Simulation summary

Crystal & Symmetry & System & Functional & Remark & Result \\
\hline
bare CoSi2(111), ending in a Si-Co-Si trilayer & - & N atom (in C6H18N3Si; bonded to 2 C and Si) of reacted SiH(NMe2)3 (split into C6H18N3Si (on Co and Si) and H (on Co)), coverage 0.91 per nm² & PBEsol ΔSCF on r2SCAN+rVV10 geometries & not checked against measurements; other products may be lower; the hole is probably overscreened in this small cell & N 1s core-level shift relative to N bonded to 2 C and Si in gas-phase SiH(NMe2)3, with the work function of the adsorbate-free surface added 0.42 eV \\
fcc-Au0.917Sn0.083 random alloy & - & - & r2SCAN & - & mean Bader charge of Au -0.08 e; mean Bader charge of Sn 0.83 e \\
NaCl-type AlN with 16.7% Zn and 16.7% Zr substitution on the cation sublattice & - & stress-free, one quasi-random Al32Zn8Zr8N48 cell & r2SCAN+rVV10 & - & effective coordination number of N 5.7; average bond length of N 2.086 Å \\
amorphous gallium-zinc oxide (2:1 Ga:Zn) & - & O atom (bonded to 2 Ga and 1 Zn; to 1 Ga and 2 Zn without the defect; 2.75 Å from the defect) at interstitial H (charge -1; as H on metal; nearest metals Zn at 1.6 Å, Zn at 1.7 Å, Zn at 2.4 Å, Zn at 2.8 Å and Ga at 3.5 Å) & r2SCAN & not checked against measurements; a learned potential made the glass; usually not the lowest form at this charge; includes a lasting rearrangement of the glass; without the cell's charged background, about 0.2 eV higher per unit of positive charge; with the core hole its sign may differ & O 1s binding energy shift without final-state effects, relative to the O average in the defect-free film -0.45 eV; initial-state O 1s core-level shift (CLS) from the same atom's binding energy in the pristine structure 0.06 eV \\
C at the S position paired with a vacancy of S across the layer in a free-standing 2H-WS2 monolayer & - & - & HSE06 & such sites, shapes and spins missed their lab check & total magnetic moment (spin only) in charge state +1 1 Bohr magnetons; nearest-neighbor distance of the C atom (to W) in the +1 charge state 1.94 Å; Bader charge of the C atom in charge state +1 -1.37 e; total magnetic moment (spin only) in charge state 0 0.0 Bohr magnetons; nearest-neighbor distance of the C atom (to W) in the 0 charge state 1.96 Å; Bader charge of the C atom in charge state 0 -1.34 e \\
formation of Mo(CH3C(O)CC(CH3)O)(acac)2* + OH* from Mo(acac)3* + O* over Mo(110) & - & acac: acetylacetonate & rev-vdW-DF2 & this method missed its lab check; the barrier may be too low, as DFT didn't follow the whole path & E_act vs. separately adsorbed reactants 1.73 eV \\
adsorbed CH2CHCO on Ru(0001) & - & - & rev-vdW-DF2 & this method missed its lab check; some starts fell apart, so it may be short-lived & formation energy relative to CH4(g), H2O(g) and H2(g) 2.42 eV \\
thermal-mode ALD Ir on Ir(111) (precursor: Ir(CH2CHCH2)3, co-reactant: H2O2) & - & doses: 10 Pa for 2 s then 100 Pa for 10 s, with 5 s purges & a mean-field microkinetic model on rev-vdW-DF2 (worse than guessing on published processes) & this model missed its lab check; the precursor already loosens a ligand as it lands; the model has no sink for the precursor's carbon, so any that stays limits growth; self-limited growth, with solid C favoured & net Ir deposition per ALD cycle at 100 °C 1.1 atoms/nm² \\
first transition state of Ge-O bond breaking in the aqueous etching of GeO2 by HF (modeled with the Ge(OH)F2-OGe(OH)3 cluster) & - & 3 further explicit waters, etchant at 1 mol/L, associative path; at this point: Ge-F forms and H transfer & B3LYP-D4/C-PCM & - & r(Ge–O_leaving) 1.741 Å; unsigned wavenumber of the imaginary mode 57 1/cm; bond-forming Ge–F distance 2.723 Å; attack angle relative to the bond to the leaving group 81 deg \\
germanium & Fd-3m & in tension along [110], other stresses relaxed & r2SCAN & - & transverse strain perpendicular to the loading direction and to [001] at 15% tensile strain 0.1 %; transverse strain perpendicular to the loading direction and to [001] at 17.5% tensile strain 0.2 %; transverse strain perpendicular to the loading direction and to [001] at 20% tensile strain 0.2 %; transverse strain perpendicular to the loading direction and to [001] at 22.5% tensile strain 0.2 %; transverse strain perpendicular to the loading direction and to [001] at 25% tensile strain 0.2 %; transverse strain perpendicular to the loading direction and to [001] at 27.5% tensile strain 0.1 % \\
the gas-phase reaction Al(CH3)ClF → AlF + CH3Cl & - & - & transition-state theory on ωB97M(2)//PBE0-D3(BJ) with Lindemann falloff & the same calculation in ωB97M-V missed its lab check on main-group rates; the program warned about an electronic state; a bond opens before this saddle, over an unknown barrier & upper-limit log10 k (k in s⁻¹) at 300 °C with 100 Pa of N2 as bath gas -26.7 \\
anatase cell of 8 TiO2 units with 1 of its titanium atoms replaced by tin & - & (001) film at 0% biaxial strain, space group P-42m, the ideal anatase cell's axes a ≤ b & LDA & the same calculation in PBEsol on the r2SCAN+rVV10 structure missed its lab check & optical dielectric constant along the a axis 6.40; high-frequency dielectric constant along b 6.40; electronic (ion-clamped) permittivity along c 5.93 \\
BaCu8P4 & I4/m & r2SCAN structure & r2SCAN + Boltzmann transport with a constant mean free path & this method missed its lab check; so anisotropic that a polycrystal's value can lie far from the mean & effective carrier density derived from the magnitude of the averaged Hall coefficient at 295 K 1.72 ×10²² cm⁻³; μH(295 K) per nm of mean free path 1.73 cm²/(V s) \\
CO adsorbed on fluorinated β-Ga2O3(010), with 2.9 terminal F and 8.7 bridging F per nm² & - & coverage 0.73 per nm², intact & ωB97M-V//r2SCAN+rVV10 & not checked against measurements; the surface is metastable, as it has a lower form & adsorption energy, defined as E(adsorbate/surface) − E(surface) − E(free adsorbate) -0.71 eV \\
the gas-phase protolysis Zn(C2H5)2 + HCl → Zn(C2H5)Cl + C2H6 & - & - & CCSD(T)//ωB97X-D3(BJ) & - & ΔH of reaction at 298 K -165.8 kJ/mol \\
O out-diffusion at the Al/Sc-terminated Al3Sc(111) surface & - & the most weakly bound atom of an adsorbed layer of 4.6 O atoms/nm² (4 per cell), with the others left on the surface, from its most stable site 2.15 to 4.3 Å deep to that up to 2.15 Å deep & BEEF-vdW + harmonic transition-state theory on rescaled rev-vdW-DF2 geometries and vibrations & not checked against measurements; a lower route may have been missed & log₁₀ rate constant (s⁻¹) at 200 °C 9.7; log₁₀ rate constant (s⁻¹) at 300 °C 10.3; log₁₀ rate constant (s⁻¹) at 400 °C 10.7 \\
the gas-phase dissociative ionization e⁻ + CoCp(NH3) → Co(NH3)⁺ + Cp + 2 e⁻ & - & - & B2GP-PLYP-D3(BJ)//ωB97X-D3(BJ) & not checked against measurements; spin-contaminated; an electronic state is unsure & 0 K thermochemical threshold energy 10.19 eV \\
an isolated pair of neutral Cl and Mo atoms & - & lowest electronic state found, relative to the separate atoms & scalar-relativistic r2SCAN & not checked against measurements & interaction energy ΔE_int at 2 Å -2.983 eV \\
CH3N(CH3)CHC(CH3)O adsorbed on Ni-terminated δ-Ni2Si(100) (axes b < a < c) & - & - & rev-vdW-DF2 & - & nearest-neighbour C_ads–Ni_surf distance 2.03 Å; nearest-neighbour O_ads–Si_surf distance 1.74 Å; nearest-neighbour N_ads–Ni_surf distance 2.07 Å; longest C-C bond length in the adsorbate 1.51 Å; intramolecular C–O bond length of the adsorbed species 1.40 Å; maximum C-N bond length within the adsorbate 1.49 Å \\
yttrium-doped ZrO2, antipolar orthorhombic phase (Pbca), 6.25% of cation sites doped, 1.56% of oxygen sites vacant as compensation & - & clamped to the polar phase's (001) plane at -3% biaxial strain, in its own lowest orientation, one quasi-random Zr30Y2O63 cell & r2SCAN+rVV10 & not checked against measurements & shortest pseudocubic lattice parameter 4.924 Å; intermediate-length cell edge in the pseudocubic setting 5.122 Å; largest pseudocubic lattice parameter 5.322 Å \\
a-InGaZnO4 & - & O atom (neighbours Ga at 1.89 Å (which has 4 O), Zn at 2.11 Å (5 O), In at 2.15 Å (5 O), In at 2.54 Å (6 O); 2.41 Å from the defect) at interstitial H (charge -1; as H on metal; nearest metals Zn at 1.8 Å, Ga at 1.8 Å, In at 2.1 Å, In at 2.7 Å and Zn at 3.1 Å) & LAK ΔSCF on r2SCAN geometries & not checked against measurements; a learned potential made the glass; usually not the lowest form at this charge; without the cell's charged background, about 0.2 eV higher per unit of positive charge & EB(O 1s) − ⟨EB(O 1s, defect-free film)⟩ -0.77 eV \\
splitting of surface-bound HF into adsorbed fluorine and hydrogen atoms on Ni/Si-terminated NiSi(111) & - & - & optB88-vdW//rev-vdW-DF2 & not checked against measurements & reaction energy relative to isolated adsorbed species, without coadsorbate interactions -2.20 eV \\
free-standing (111) slab of monoclinic (P21/c) HfO2 with 5 cation layers & - & 2×1 cell, bare & r2SCAN+rVV10 & not checked against measurements & mean metal–ligand bond distance ⟨d⟩ in metal layer 1 numbered from the surface and averaged over the two faces 2.100 Å; mean metal–ligand bond distance ⟨d⟩ in metal layer 2 numbered from the surface and averaged over the two faces 2.122 Å; mean metal–ligand bond distance ⟨d⟩ in metal layer 3 numbered from the surface and averaged over the two faces 2.123 Å \\
gas-phase dissociative ionization e⁻ + WCpH2 → WCpH⁺ + H + 2 e⁻ & - & - & CCSD(T)//ωB97X-D3(BJ) & not checked against measurements; a ground state's spin is unsure & 0 K thermochemical threshold energy 9.32 eV \\
the gas-phase ion-pair formation e⁻ + RhCl2(NH2) → RhCl2⁻ + NH2⁺ + e⁻ & - & - & r2SCAN-D4//ωB97X-D3(BJ) & not checked against measurements; a ground state's spin is unsure & 0 K thermochemical threshold energy 10.21 eV \\
anatase TiO2 with 2 Sc for Ti and 2 interstitial H in 8 formula units & - & lowest arrangement found, stress-free, space group P-1, the ideal anatase cell's axes a ≤ b, single domain at 0 K and fixed strain & LDA & the same calculation in r2SCAN+rVV10 missed its lab check & a-axis relative permittivity between −1 and +1 MV/cm 39.3; induced polarization along the a axis at E = 1 MV/cm 3.39 μC cm⁻²; volumetric energy density on charging to 1 MV cm⁻¹ along a 1.68 J/cm³ \\
NiGa & Pm-3m & 1/2[11-1](112) slip & RPBE on r2SCAN geometries & not checked against measurements & generalized stacking fault energy (GSFE) at the end of the slip path, relaxed only normal to the fault plane 567 mJ/m² \\
a-In2O3 & - & O atom (bonded to 4 In; 3.76 Å from the defect) at an O vacancy holding two H (charge +2; as one H on metal and a hydroxyl; the missing O was bonded to 4 In; nearest metals In at 2.0 Å, In at 2.1 Å, In at 2.7 Å, In at 2.8 Å and In at 3.8 Å) & LAK on r2SCAN geometries & such values missed their lab check; a learned potential made the glass & nuclear quadrupole coupling constant C_Q of ¹⁷O -2.79 MHz \\
ZrF4 (β polymorph), (100) surface & - & reaction Zr* + 4 F* + Al(CH3)3(g) → Zr vacancy + ZrF3(CH3)(g) + AlF(CH3)2(g) at a top Zr atom (originally bonded to 6 F), 1.54 nm² cell & r2SCAN+rVV10 & this method missed its lab check on which materials etch & overall reaction energy per atom removed 3.67 eV \\
a-In-Ga-Zn-O (In:Ga:Zn = 3:1:2) containing an H_i defect & - & mean over O sites bonded to 1 Ga + 3 Zn & r2SCAN & a learned potential made the glass; not checked against measurements & E − ⟨E⟩ over O sites at q = +1 0.10 eV \\
an isolated pair of neutral S and Cs atoms & - & lowest electronic state found & scalar-relativistic r2SCAN & - & highest occupied orbital eigenvalue εH at 0.6 Å -2.74 eV; highest occupied orbital eigenvalue εH at 0.7 Å -4.07 eV; highest occupied orbital eigenvalue εH at 0.8 Å -3.44 eV; highest occupied orbital eigenvalue εH at 0.9 Å -3.42 eV; highest occupied orbital eigenvalue εH at 1 Å -3.38 eV; highest occupied orbital eigenvalue εH at 1.1 Å -2.26 eV \\
SiO2 on (001) silicon (model 2) & - & Si atom (bonded to 1 H at 1.48 Å, 1 O at 1.62 Å and 2 Si at 2.30 to 2.31 Å; bonded to the added H; 2.3 Å into the Si from the interface) at a regular Si-Si bond with added H (charge 0; spin moment 1 μB; 1.8 Å into the Si from the interface) in a stack & PBEsol ΔSCF on HSE06 geometries & atoms' shifts narrowly missed their lab check; one small model of the interface; atoms move off their sites; the passivant doesn't stay bonded at the defect; the named bond stays whole, and another breaks; the frozen core made Si's shifts 12% too large in test molecules & initial-state Si 2p binding energy shift relative to the same atom in the defect-free structure -0.70 eV; final-state (screening) contribution to the Si 2p binding energy shift relative to the same atom in the defect-free structure 0.31 eV \\